Q: What does DFT (PBEsol) give for LaPt2SnP (Cmme) (remark: doubtful: the average over energy may be far from the value at the Fermi level itself, and can even change the other way)?
A: The electronic DOS in a window of about ±0.4 eV centered on the Fermi energy is 0.479 states/eV per atom.

Task: estimate the r2SCAN+SOC result for As substituting for Ge (site 1 of 5) in SnSi6C2Ge5 (P1) (1 in 10).
Answer: electronic DOS in a window of about ±0.4 eV centered on the Fermi energy 0.130 states/eV per atom

Task: estimate the PBEsol+D3(BJ) result for ordered Mg0.25Cd0.75S0.25Se0.75 (Cm, No. 8).
Answer: direction-averaged hole mass mh (harmonic mean) 0.277 m0

Q: What does DFT (r2SCAN) give for Pt incorporated on the Ti sublattice (Pt_Ti) in tetragonal SrTiO3 (on 1 of 8 sublattice sites)?
A: The substitution energy is 8.49 eV.

Task: estimate the hybrid DFT (HSE06) result for a neutral Pd-on-Al antisite in PdNi3Ga3Al (R3) (32-atom cell, from the pure elements) (remark: doubtful: it includes the strain energy of another functional's geometry).
Answer: defect formation enthalpy ΔHf 1.77 eV

Q: What does HISS give for Bi2 Ir1 (C2/m, No. 12)?
A: The electronic DOS in a window of about ±0.2 eV centered on the Fermi energy is 0.401 states/eV per atom.

Q: What does r2SCAN+rVV10 give for Mo incorporated on the Al sublattice (Mo_Al) in normal spinel MgAl2O4 (on 1 of 16 sublattice sites)?
A: The total magnetization of the cell is 3 μ_B.

Task: estimate the DFT (PBEsol) result for Sb incorporated on the Bi sublattice (Sb_Bi) in Bi1 Y1 Zr1 (I4/mmm, No. 139) (on 1 of 10 sublattice sites).
Answer: substitution energy -0.73 eV

Q: What does HSEsol give for the Ge1 O6 Sc1 Ta1 (100) surface (P42nm, No. 102) (7.0 Å thick film)?
A: The computed direct gap Eg,dir is 4.419 eV.

Q: What does SevenNet-0 (machine-learned potential) give for neutral interstitial H (H_i) in Fe1 S1 Se1 (P213, No. 198) (24-atom simulation cell, with respect to the elemental phases)?
A: The defect formation enthalpy ΔHf is 2.01 eV.

Q: What does hybrid DFT (HSE06) give for Sn incorporated on the Bi sublattice (Sn_Bi) in Bi1 Ca1 Cu1 (P63mc, No. 186) (on 1 of 8 sublattice sites)?
A: The electronic DOS in a window of about ±0.4 eV centered on the Fermi energy is 0.121 states/eV per atom.

Q: What does HSE12s give for the (010) surface of SnGe4Si (Cm) (6.1 Å film, hydrogen-capped)?
A: The EA is 2.96 eV.

Task: estimate the hybrid DFT (HSE06) result for Hf2 Sb1 (I4/mmm, No. 139).
Answer: electronic DOS in a window of about ±0.2 eV centered on the Fermi energy 0.660 states/eV per atom and ⟨vF⟩ 3.506 10⁵ m/s

Task: estimate the DFT (LDA) result for H1 K1 Na1 P1 (P3m1, No. 156).
Answer: computed energy gap 0.88 eV

Q: What does DFT (PBEsol) give for the Hg1 K1 Te1 Tl1 (110) surface (F-43m, No. 216) (11.3 Å thick film) (remark: doubtful: the cells may differ in a second way, such as a distortion that only some of them made, so their differences needn't come from the stated change)?
A: The surface energy per unit area is 0.17 J m-2.

Q: What does DFT (PBEsol) give for a slab model of the (110) surface of Ag2 Ru1 Sc3 (ca. 9 Å thick, in the ordered crystal's own setting, outermost Ag sites occupied by Cd)?
A: The electronic DOS in a window of about ±0.2 eV centered on the Fermi energy is 0.873 states/eV per atom.